First-principles data

Formula; Symmetry; System; Functional; Energy relative to the R-3m order with 25% unlike pairs [meV/atom]
Pb₂STe; R3m; R3m ordered phase, 38% dissimilar pairs; r2SCAN; -0.371